Task: estimate the r2SCAN result for Sc5Co2Pd4Sn2Sb3 [I-4m2].
Answer: bulk modulus B0 108 GPa

Task: estimate the r2SCAN result for NaMn4N4 [I4/m].
Answer: bulk modulus B0 107 GPa

Task: estimate the r2SCAN result for BaSrAu2As2 [Pnnm].
Answer: bulk modulus B0 60 GPa

Task: estimate the PBEsol result for Mg3Co2Ru [P-3m1].
Answer: bulk modulus B0 105 GPa

Q: What does r2SCAN give for Sr2IrO3 [Immm]?
A: The bulk modulus B0 is 121 GPa.

Task: estimate the r2SCAN result for ZnMnO2 [I-42d].
Answer: bulk modulus B0 135 GPa

Q: What does r²SCAN+rVV10 give for BaCaAu2As2 [Pnnm]?
A: The bulk modulus B0 is 64 GPa.

Task: estimate the r2SCAN result for Y2WN4 [Fd-3m].
Answer: bulk modulus B0 186 GPa

Task: estimate the r2SCAN result for MnNi4Be2Ga [P4/nmm].
Answer: bulk modulus B0 179 GPa

Q: What does r2SCAN give for Li2InAlGe2 [P-4m2]?
A: The bulk modulus B0 is 56 GPa.

Task: estimate the r2SCAN result for rutile HfO2.
Answer: bulk modulus B0 227 GPa
Experiment gives HfO2 (PbCl2 type, Pnma) a bulk modulus of 340 GPa.

Q: What does PBEsol give for BaSn2 [P-3m1]?
A: The bulk modulus B0 is 37 GPa.

Task: estimate the r2SCAN result for CaSi10N14 [P3m1].
Answer: bulk modulus B0 235 GPa

Task: estimate the r2SCAN result for Zr3Nb2Sn2Si [Fmm2].
Answer: bulk modulus B0 137 GPa

Q: What does r2SCAN give for Co4GaGe3 [R3]?
A: The bulk modulus B0 is 172 GPa.

Q: What does r2SCAN give for CsRb2In6 [P4/mmm]?
A: The bulk modulus B0 is 17 GPa.